Simulation summary

Task: estimate the HSE06 result for FePtNi3 in Imm2 (on the lattice of FeCoNi3).
Answer: DOS near EF (about ±0.2 eV) 0.396 states/eV per atom, DOS spin polarization near EF -44.49 % and largest on-site spin moment 3.259 Bohr magnetons

Task: estimate the LDA (VWN) result for intermetallic RuPtAgAl in F-43m, No. 216.
Answer: DOS near EF (about ±0.2 eV) 1.255 states/eV per atom, average Fermi velocity 2.252 10⁵ m/s, DOS spin polarization near EF -11.03 % and largest on-site spin moment 0.349 Bohr magnetons

Q: What does r2SCAN give for PtCu3Al in Imm2 (+2.25% shear strain between [001] and [100])?
A: The DOS near EF (about ±0.2 eV) is 0.296 states/eV per atom, the ΔE vs. the undeformed cell is 1.044 meV per atom and the σ_shear is 1.168 GPa.

Task: estimate the r2SCAN+SOC result for intermetallic PtPd4Cu3 in Pmmm, No. 47 (lattice parameters set to PtAu4Cu3 values).
Answer: DOS near EF (about ±0.2 eV) 0.855 states/eV per atom

Q: What does r2SCAN+rVV10 give for titanium molybdenum rhenium sulfide (TiMoReS6) in Cm, No. 8?
A: The DOS near EF (about ±0.2 eV) is 0.172 states/eV per atom.

Task: estimate the r2SCAN result for intermetallic VNi7 in Fm-3m, No. 225 ((001) plane strained biaxially by +3%) (remark: doubtful).
Answer: DOS near EF (about ±0.2 eV) 0.939 states/eV per atom, DOS spin polarization near EF -74.71 % and largest on-site spin moment 0.994 Bohr magnetons

Q: What does PBEsol give for AlB2-type PuB2 in P6/mmm, No. 191 (ε_[0001] = +2%, uniaxial) (remark: not the ground state)?
A: The DOS near EF (about ±0.2 eV) is 1.785 states/eV per atom, the average Fermi velocity is 1.332 10⁵ m/s, the DOS spin polarization near EF is 72.35 %, the largest on-site spin moment is 3.662 Bohr magnetons, the ΔE vs. the undeformed cell is 4.296 meV per atom and the uniaxial tensile stress (negative in compression) is 5.936 GPa.

Task: estimate the r2SCAN-L result for calcium chromium oxide (CaCrO2) in P4/mmm, No. 123 (lattice parameters set to CaCuO2 values).
Answer: DOS near EF (about ±0.2 eV) 0.544 states/eV per atom, average Fermi velocity 2.524 10⁵ m/s, DOS spin polarization near EF 76.57 % and largest on-site spin moment 2.590 Bohr magnetons

Task: estimate the LDA result for intermetallic ScTiIr2 in P4/mmm, No. 123.
Answer: DOS near EF (about ±0.2 eV) 0.575 states/eV per atom and average Fermi velocity 4.253 10⁵ m/s

Q: What does vdW-DF-C09 give for LaZnPTe in R-3m, No. 166?
A: The DOS near EF (about ±0.2 eV) is 0.112 states/eV per atom.

Task: estimate the LAK result for CuTa4W5 in P4/mmm.
Answer: DOS near EF (about ±0.2 eV) 0.574 states/eV per atom

Task: estimate the PBEsol result for VCrGaC in P63mc.
Answer: DOS near EF (about ±0.2 eV) 0.745 states/eV per atom

Task: estimate the N12 result for intermetallic Ti2Co3Mg2 in R3m, No. 160.
Answer: DOS near EF (about ±0.2 eV) 1.090 states/eV per atom, DOS spin polarization near EF -16.53 % and largest on-site spin moment 1.203 Bohr magnetons

Q: What does r2SCAN give for ScB2C in Pmma?
A: The DOS near EF (about ±0.2 eV) is 0.250 states/eV per atom.

Q: What does OFR2 give for intermetallic Nb2VNi in Ama2, No. 40?
A: The DOS near EF (about ±0.2 eV) is 1.343 states/eV per atom.

Task: estimate the r2SCAN result for intermetallic Pd2CoSn4 in C2/m, No. 12.
Answer: DOS near EF (about ±0.2 eV) 0.443 states/eV per atom

Task: estimate the PBEsol result for zinc iridium chloride (ZnIrCl6) in R-3, No. 148.
Answer: DOS near EF (about ±0.2 eV) 0.639 states/eV per atom

Q: What does HSE06 give for intermetallic Ni2PdSn in Ama2, No. 40 (4 GPa)?
A: The DOS near EF (about ±0.2 eV) is 0.302 states/eV per atom.

Q: What does vdW-DF3-opt2 give for Zr6GeSi in P-6m2, No. 187?
A: The DOS near EF (about ±0.2 eV) is 0.726 states/eV per atom.

Task: estimate the HSEsol result for Pt4Se in P-421c (remark: doubtful: the average over energy may be far from the value at the Fermi level itself, and can even change the other way).
Answer: DOS near EF (about ±0.2 eV) 0.333 states/eV per atom

Task: estimate the PBEsol result for intermetallic Ta4AlW5 in P4/mmm, No. 123 ((100) plane strained biaxially by -1.2%).
Answer: DOS near EF (about ±0.2 eV) 0.690 states/eV per atom, ΔE vs. the undeformed cell 5.529 meV per atom and average of the two in-plane principal stresses (tension taken as positive) -4.786 GPa

Task: estimate the r2SCAN result for Hf4C2TeSe in P-6m2, No. 187.
Answer: DOS near EF (about ±0.2 eV) 0.183 states/eV per atom, Hill-averaged shear modulus GH 112.5 GPa, polycrystalline Young's modulus (Hill) 273.1 GPa, c11 293.7 GPa, c12 81.07 GPa and c13 92.73 GPa

Q: What does mBEEF give for intermetallic Fe2Pd3Ni3 in Pmmm, No. 47 ((001) plane strained biaxially by -2%)?
A: The DOS near EF (about ±0.2 eV) is 0.584 states/eV per atom, the DOS spin polarization near EF is -55.97 % and the largest on-site spin moment is 3.337 Bohr magnetons.

Task: estimate the r2SCAN result for intermetallic CePt2Zn3 in P6/mmm, No. 191 ((0001) plane strained biaxially by -1%).
Answer: DOS near EF (about ±0.2 eV) 1.214 states/eV per atom, DOS spin polarization near EF 59.53 %, largest on-site spin moment 0.599 Bohr magnetons, ΔE vs. the undeformed cell 2.028 meV per atom and average of the two in-plane principal stresses (tension taken as positive) -1.679 GPa

Q: What does AM05 give for HfScIr2 in Fm-3m?
A: The DOS near EF (about ±0.2 eV) is 0.776 states/eV per atom and the average Fermi velocity is 4.931 10⁵ m/s.

Task: estimate the PBEsol result for CoTi2Cu2 in P-3m1.
Answer: DOS near EF (about ±0.2 eV) 1.069 states/eV per atom, DOS spin polarization near EF -9.52 % and largest on-site spin moment 0.441 Bohr magnetons

Task: estimate the LDA result for Sr2In6Si in P-3m1.
Answer: DOS near EF (about ±0.2 eV) 0.474 states/eV per atom

Task: estimate the HSE06 result for HfHgGa2 in P4/mmm.
Answer: DOS near EF (about ±0.2 eV) 0.279 states/eV per atom and average Fermi velocity 8.613 10⁵ m/s

Q: What does HSE12s+SOC give for B2 CaHg?
A: The DOS near EF (about ±0.2 eV) is 0.567 states/eV per atom, the average Fermi velocity is 7.058 10⁵ m/s, the Hill-averaged shear modulus GH is 24.80 GPa, the polycrystalline Young's modulus (Hill) is 60.88 GPa, the c11 is 61.99 GPa and the c12 is 24.82 GPa.

Q: What does r2SCAN give for Hf2FeN in R3m?
A: The DOS near EF (about ±0.2 eV) is 0.408 states/eV per atom, the average Fermi velocity is 2.832 10⁵ m/s, the DOS spin polarization near EF is 22.48 % and the largest on-site spin moment is 2.184 Bohr magnetons.

Q: What does rev-vdW-DF2 give for Ag2Ga2S3Se in R3m, No. 160?
A: The DOS near EF (about ±0.2 eV) is 0.400 states/eV per atom.

Task: estimate the r2SCAN+rVV10 result for intermetallic InNi2Al in P4/mmm, No. 123.
Answer: DOS near EF (about ±0.2 eV) 0.439 states/eV per atom and average Fermi velocity 6.514 10⁵ m/s